Calculated properties

## MoCu2O6 (Pbcn, #60)
r2SCAN meta-GGA results
formation energy per atom: -1.15 eV atom⁻¹

## Bi3W (Cmce, #64)
r2SCAN+rVV10 results
formation energy per atom: 0.08 eV atom⁻¹

## NiZnY2Se5 (Cm, #8)
r2SCAN+rVV10 results
formation energy per atom: -1.42 eV atom⁻¹

## NiScAlS4 (P21/m)
r2SCAN+rVV10 results
formation energy per atom: -1.32 eV atom⁻¹

## NbSiO4 (P1, #1), spin-unpolarized
r2SCAN meta-GGA results
formation energy per atom: -2.87 eV atom⁻¹

## WTaNaN4 (P21/m, #11)
r2SCAN meta-GGA results
formation energy per atom: -0.81 eV atom⁻¹

## Pd3Cu2Te4 (P-3m1, #164)
r2SCAN+rVV10 results
formation energy per atom: -0.26 eV atom⁻¹

## SnAl2O5 (Cmcm, #63)
r2SCAN+rVV10 results
formation energy per atom: -2.73 eV atom⁻¹

## InTlK2O4 (R-3m, #166)
r2SCAN meta-GGA results
formation energy per atom: -1.50 eV atom⁻¹

## Fe4Nb2ScLiP4 (Pmma, #51)
r2SCAN meta-GGA results
formation energy per atom: -0.75 eV atom⁻¹

## MoCrYN4 (P4122, #91)
r2SCAN meta-GGA results
formation energy per atom: -0.90 eV atom⁻¹

## Ga3AlO3 (C2/m)
r2SCAN meta-GGA results
formation energy per atom: -1.88 eV atom⁻¹